Simulation summary

Compound  Symmetry  System  Method  Result
Mg2Rh  P-62m  (10-10) slab, 6.5 Å film  HSE06  density of states within about 0.2 eV of the Fermi level 0.301 states/eV per atom
Pd2NiAu  R-3m  -  PBEsol  density of states within about 0.2 eV of the Fermi level 1.232 states/eV per atom; mean Fermi velocity 2.790 10⁵ m/s; spin polarisation near the Fermi level -68.73 %; shear modulus (Hill average) 59.23 GPa; Young's modulus (Hill average) 161.4 GPa; elastic constant C11 288.8 GPa
BaFe2Si2  I4/mmm  (100) surface, 8.1 Å film  PBEsol  density of states within about 0.2 eV of the Fermi level 0.729 states/eV per atom; spin polarisation near the Fermi level -30.16 %; largest spin moment on one atom 1.663 μB
YZn2Ga  P63/mmc  (10-10) slab, 11.1 Å film  r2SCAN  density of states within about 0.2 eV of the Fermi level 0.318 states/eV per atom
GdRu2B2  Fddd  -  r2SCAN  density of states within about 0.2 eV of the Fermi level 0.352 states/eV per atom; spin polarisation near the Fermi level 6.99 %; largest spin moment on one atom 6.809 μB
Co3Ni  Pmmn  -  LDA  density of states within about 0.2 eV of the Fermi level 0.690 states/eV per atom; spin polarisation near the Fermi level -56.70 %; largest spin moment on one atom 1.685 μB
Sc5PtIn4  P4/mmm  (101) slab, 9.6 Å film  PBEsol  density of states within about 0.2 eV of the Fermi level 0.919 states/eV per atom
BaRhPd2Ga4  R-3m  (11-20) surface, 4.2 Å film  PBEsol  density of states within about 0.2 eV of the Fermi level 0.696 states/eV per atom
epsilon-Cu3Sn  Pmmn  (001) surface, 9.6 Å film  HSE06  density of states within about 0.2 eV of the Fermi level 0.269 states/eV per atom
MnFe2PdNi2  -  (110)-oriented slab, about 7 Å thick (on the ordered crystal's own axes), with V for the outermost Mn  r2SCAN  density of states within about 0.2 eV of the Fermi level 0.774 states/eV per atom; largest spin moment on one atom 3.605 μB
TiTaNbRh  P4mm  -  HSE06  density of states within about 0.2 eV of the Fermi level 0.440 states/eV per atom; mean Fermi velocity 5.919 10⁵ m/s
V2W  P-3m1  (10-10) slab, 11.0 Å film  LDA  density of states within about 0.2 eV of the Fermi level 1.322 states/eV per atom